DFT results

formula; symmetry; system; theory; remark; result
α-quartz germanium dioxide; -; Si–Hf complex (Si_Ge–Hf_Ge); hybrid DFT (HSE06); -; "transition level above valence band (+1/0) 0.15 eV; transition level below conduction band (+1/0) 5.32 eV"
GaHo3O6(100) slab; Cmc21, No. 36; outermost layer a half-occupied layer of O, subsurface Ho, a half-occupied layer of O and HoGaO2; DFT (r2SCAN); -; outer atoms move out from slab middle (O) -0.83 Å
Fe7O8; P-1; (01-1) surface, ending in Fe3O4 over Fe4O4, from the bulk band edges; r²SCAN+U; -; ionization potential 4.55 eV
AlNaP2S6(110) slab; Fdd2, No. 43; outermost layer 2 S (out of 6 S), subsurface 4 S (out of 6 S) and P, from the bulk band edges; DFT (r2SCAN); -; ionization potential 6.85 eV
P4ON6; Pnnm; Cl on O's site; r²SCAN with HSE06 band edges; -; "unpaired electrons (charge +1) 0.00; unpaired electrons (charge 0) 1; unpaired electrons (charge -1) 0.00"
Ga5Rh3(001) slab; P-1, No. 2; outermost layer RhGa, subsurface RhGa; DFT (r2SCAN); -; work function 4.62 eV
Ba2NbO4; I4/mmm, No. 139; -; DFT (r2SCAN); -; formation energy -3.02 eV/atom
Lu6WO12; R-3; F on O's site, site 18f at 0.03 0.22 0.4; r²SCAN with HSE06 band edges; -; "unpaired electrons (charge +1) 0.00; unpaired electrons (charge 0) 1"
B5IMg8N10; Imma, No. 74; B-on-N antisite defect, site 16j at 0.14 0.12 0.1, in the growth that favours it most; r²SCAN with HSE06 band edges; further charges may be stable; formation energy with Fermi level in mid gap 3.78 eV
S-phase Al2CuMg(001) slab; -; outermost layer a half-occupied layer of MgCu, subsurface Al; DFT (r2SCAN); -; work function 3.96 eV
wurtzite-derived MoN4Zn3(001) slab; -; outermost layer N, subsurface Zn3Mo, from the bulk band edges; DFT (r2SCAN); -; electron affinity 4.84 eV
gallium(III) sulfide (Ga2S3); Imm2, No. 44; S vacancy, site 2a at 0 0 0.24, in the growth that favours it most; r²SCAN with HSE06 band edges; -; "formation energy with Fermi level at valence band top (charge +2) 0.48 eV; formation energy with Fermi level at valence band top (charge 0) 0.62 eV; formation energy with Fermi level at valence band top (charge -1) 2.67 eV; formation energy with Fermi level at valence band top (charge -2) 4.81 eV"
strontium gallate (SrGa2O4); P21/c, No. 14; neutral Ga vacancy, site 4e at 0.35 0.14 0.57, Ga-rich; DFT (r2SCAN); -; "unrelaxed formation energy 10.27 eV; change of net moment 1 μB"
CaCu2O4; I41/a; (101) surface, ending in half a plane of Cu over Ca, from the bulk band edges; DFT (r2SCAN); -; electron affinity 4.08 eV
rock-salt cadmium oxide; -; In-for-Cd substitution, in the growth that favours it most; r²SCAN with HSE06 band edges; Its formation energy is below zero at every Fermi level, so either the crystal takes up this defect in bulk, or a competing phase that would limit it isn't listed; "formation energy with Fermi level at valence band top (charge +1) -2.14 eV; formation energy with Fermi level at valence band top (charge 0) -1.25 eV"
luzonite AlAs4Ga3; P-43m, No. 215; neutral Al vacancy, Al-rich; DFT (r2SCAN); -; formation energy 4.26 eV